Calculated properties

With HSE06, we obtain for the sodium tin phosphide NaSnP (space group P6_3mc) a computed smallest direct band-gap energy Eg,dir of 1.80 eV.
Calculations on the cesium barium zirconium oxide CsBaZr2O6 (space group Fm-3m) with r²SCAN yield a volume per atom of 15.3 Å³/atom.
Calculations on intermetallic Y6Sc13Pt45 (space group R3m) with r²SCAN yield a volume per atom of 16.7 Å³/atom.
With r²SCAN, we obtain for the (120) surface plane of calcium hafnium oxide CaHf4O9 (space group P-1) a surface energy per unit area of 1.02 J m-2.
With r²SCAN, we obtain for Nb3Pd7Te2 (space group P-4m2) a formation enthalpy of -0.40 eV/atom.
Calculations on the (110) surface of Ti2CoAl3 (space group P4/mmm) with r²SCAN yield a surface energy per unit area of 1.87 J m-2.
Calculations on a (11-20)-oriented intermetallic Ni4RhGaAl4 surface (space group R3m) with the study of adsorption in HSE06 (starting from r2SCAN's structures) yield a HSE06 adsorption energy of H of -0.43 eV.
With r²SCAN, we obtain for the (103) surface of Zr2Sn (space group Pnma) a surface energy per unit area of 1.51 J m-2.
Calculations on intermetallic V4CoNi3Cu4 (space group P4mm) with r²SCAN yield a volume per atom of 11.6 Å³/atom.
With r2SCAN+U, we obtain for Ba4CaLaFe6O16 (space group P4/mmm) a largest local moment of 3.88 μ_B, a Js of 0.29 T and an energy by which FM order is favored over the best competing order of -154 meV per magnetic atom.
With a search for surface states (r2SCAN), we obtain for ordered In0.25Al0.75As (space group Pmn2_1) (remark: may differ on a face or cut of like energy) a computed energy range of the band gap covered by surface states of 0.17 eV, a computed extent of occupied surface states into the band gap of 0.00 eV and a computed band gap narrowing due to unoccupied surface states of 0.17 eV.
With r2SCAN+rVV10, we obtain for Pr3SbSe3 (space group C2) a formation enthalpy of -1.98 eV/atom.
Calculations on the (11-22) surface of Y3ZrTiSn3 (space group P-6c2) with r²SCAN yield a surface energy per unit area of 1.25 J m-2.
Calculations on Ta2WO8 (space group Cmm2) with r²SCAN yield a theoretical density of 8.58 g cm⁻³, an energy relative to competing phases of 7 meV/atom and a cohesive energy (E_coh) of 7.04 eV/atom.
With r²SCAN, we obtain for Nd4C3O4 (space group P2/m) a theoretical density of 6.19 g cm⁻³ and an energy relative to competing phases of 82 meV/atom.
With r²SCAN, we obtain for CsIr4Ga2Sn2 (space group I4/mmm) a volume per atom of 21.8 Å³/atom.
Calculations on the (001) surface of MnAuHg (space group P4/nmm) (slab: large) with RPBE yield an oxygen adsorption energy calculated with the RPBE functional of 1.10 eV.
Calculations on the rubidium tin telluride Rb4Sn2Te7 (space group C2) with r2SCAN+rVV10 yield a G-modulus of 6 GPa and an E-modulus of 17 GPa.
With r²SCAN, we obtain for a (100)-oriented AgInSi2O6 surface (space group C2/c) a surface energy per unit area of 1.10 J m-2.
Calculations on Co3IrSi2P2 (space group P2_1) with r²SCAN yield a compression modulus of 213 GPa.
With HSE06, we obtain for the cesium gallium aluminum telluride Cs3Ga2AlTe6 (space group I4/mcm) a computed band-gap energy of 1.97 eV.
With G₀W₀@r2SCAN, we obtain for the cesium barium strontium oxide Cs2Ba2SrO4 (space group P-3m1) a computed electronic energy gap Eg in the G0W0 approximation of 3.06 eV.
Calculations on Hf4NbC4N (space group Cm) with PBEsol yield a G-modulus of 203 GPa and an E-modulus of 486 GPa.
Calculations on the (010) surface of ZrBr2 (space group P-1) with r2SCAN+rVV10 yield a surface energy per unit area of 0.21 J m-2.